| formula | symmetry | case | functional | remark | result |
|---|---|---|---|---|---|
| adsorbate-free Ru(0001) | - | band of the rock of CH2 bonded to C and Ru (mixed with the bend of CH bonded to two C, Pt and Ru; twist of CH2 bonded to C and Ru; the higher in wavenumber of 2 such; one mode per cell) at the reacting site after the step Pt(MeCp)Me3 → C9H15Pt* + H* (Pt(MeCp)Me3 dissociates at a C-H bond of the ring's methyl), 1.0 nm² cell | r2SCAN+rVV10 | the product may have lower forms | band composition (share of the assigned motion) 36 % |
| the reaction CH3OH* → CH3* + OH* on Rh(211) precovered with 2.8 CH2CHCH2 per nm² | - | 1.07 nm² cell | harmonic transition-state theory on r2SCAN+rVV10//rev-vdW-DF2 | the same calculation in rev-vdW-DF2 missed its lab check on clean surfaces' barriers; the slab's lower magnetic state isn't used | log10(k1/s⁻¹), forward step, T = 200 °C -5.7; log10(k1/s⁻¹), forward step, T = 300 °C -2.4; log10(k1/s⁻¹), forward step, T = 400 °C -0.1; log10 of the reverse reaction rate per site in s⁻¹ at unit coverages and 300 °C -7.3; decadic logarithm of the reactive sticking coefficient at 300 °C in the absence of blocking by the layer -12.3 |
| reactant complex of the gas-phase oxidative addition Rh(C2H4)Cp + H2S → RhH(C2H4)Cp(SH) | - | singlet | ωB97X-D3(BJ) | - | distance between the S and H atoms whose bond is broken in the reaction 1.35 Å; Mayer bond order of the S–H bond broken in the reaction 0.94; Rh–S separation for the bond created by the reaction 2.28 Å; MBO of the Rh–S bond that forms in the reaction 0.68; Rh–H separation for the bond created by the reaction 3.00 Å; MBO of the Rh–H bond that forms in the reaction 0.00 |
| activated complex through which GeCl(CH3)3 and Al(CH3)3 exchange ligands in the gas phase to form Ge(CH3)4 and Al(CH3)2Cl | - | singlet path | ωB97X-D3(BJ) | - | Ge···Cl separation in the bond undergoing cleavage 2.58 Å; Mayer bond order for the Ge-Cl bond being cleaved 0.42; Al···C separation in the bond undergoing cleavage 2.05 Å; Mayer bond order for the Al-C bond being cleaved 0.74; forming Ge–C bond length 2.62 Å; Mayer bond index for the forming Ge-C bond 0.32 |
| a bilayer of α-In2Se3-type Ga2Te3 (fourfold side up) on α-In2Se3-type Ga2Te3 (fourfold side down) in AbBcA BcAaB stacking | - | sites lettered from the bottom, anions in capitals | HSE06 on r2SCAN+rVV10 geometries | not checked against measurements; a layer's own planes slip at some shifts, so it may keep its form only by symmetry | VBM with respect to the top-side vacuum level (at 0.33 of the way from Γ to M) -4.609 eV; layer 1 contribution to the VBM (layers counted from the bottom) 50 %; layer 2 contribution to the VBM (layers counted from the bottom) 50 %; conduction band edge position Ec relative to the upper vacuum level, at 0.87 of the way from the zone center to M -4.001 eV; layer-resolved CBM weight (layer 1, numbered bottom to top) 50 %; layer-resolved CBM weight (layer 2, numbered bottom to top) 50 % |
| amorphous 2:3:1 indium-gallium-zinc oxide | - | Ga atom (bonded to 4 O; 3.42 Å from the defect) at an O vacancy (charge +2; the missing O was bonded to 1 In, 2 Ga and 1 Zn; nearest metals In at 2.0 Å, Ga at 2.0 Å, Zn at 2.2 Å, Ga at 2.4 Å and Ga at 3.4 Å) | r²SCAN | such values missed their lab check; a learned potential made the glass; includes a lasting rearrangement of the glass | ⁷¹Ga quadrupolar coupling constant C_Q 28.8 MHz; ηQ 0.58 |
| Cu(hfac)2/NH3 thermal ALD of Cu on Cu(111) | - | doses: 10 Pa for 2 s then 100 Pa for 10 s, with 5 s purges, hfac: hexafluoroacetylacetonate | a mean-field microkinetic model on RPBE//rev-vdW-DF2 (worse than guessing on published processes) | this model missed its lab check; the precursor already loosens a ligand as it lands; the model has no sink for the precursor's carbon, so any that stays limits growth; saturation is unsure, as dense layers rebuild the surface; no growth of Cu; that may be false, as this functional puts deposition too far uphill | net Cu GPC at 100 °C 0.00 atoms/nm²; net Cu GPC at 200 °C 0.00 atoms/nm²; net Cu GPC at 300 °C 0.00 atoms/nm²; net Cu GPC at 400 °C 0.00 atoms/nm² |
| luzonite Ga3AlAs4 | No. 215 | O_As defect, an ordered alloy | G₀W₀@r2SCAN + r2SCAN relaxation energies | not converged with the cell's size; not checked against measurements | transition level ε(+1/-1) measured from the VBM 1.11 eV |
| Co(iPr-dad)2 adsorbed on Si-terminated CoSi2(111) precovered with 6.1 Co per nm² | - | 1.49 nm² cell, iPr-dad: 1,4-diisopropyl-1,4-diazabutadiene | r2SCAN+rVV10//rev-vdW-DF2 | the same calculation in rev-vdW-DF2 missed its lab check on clean surfaces; may include the slab's own magnetism | E_ads (negative if bound) -3.25 eV |
| alpha-quartz SiO2 | No. 154 | K_i–Al_Si pair, charge +1, spin 1/2, about C1 symmetry, nucleus: Al with 4 O at 1.68 to 1.79 Å, part of the defect, 1.79 Å from the atom with the most spin | PBEsol on HSE06 geometries | HSE06, which gave the structure, may spread the hole too far | ²⁷Al CQ 13.0 MHz; atomic spin population (Voronoi partitioning) -0.008 electrons |
| missing oxygen atom in the amorphous InGaZnO4 network | - | 168-atom sample no. 7 | HISS + transition-state theory with r2SCAN prefactors | a learned potential made the glass; not checked against measurements; corrected for the glass's own relaxation | log10 of the defect diffusivity in cm²/s, charge +2, 100 °C -25.4; log10 of the defect diffusivity in cm²/s, charge +2, 200 °C -20.1; log10 of the defect diffusivity in cm²/s, charge +2, 300 °C -16.7 |
| an O vacancy near the interface of ZrO2/SiO2 on Si(001) | - | 0.4 Å into the amorphous SiO2 from interface 3, the second interface of SiO2 with ZrO2, at a site bonded to 1 Si + 2 Zr | TASK | one site in one model; a metastable level in HSE06; not converged with the cell's size; the same calculation in HSE06 missed its lab check | thermodynamic transition level ε(+2/+1) relative to the Si valence band maximum 0.54 eV |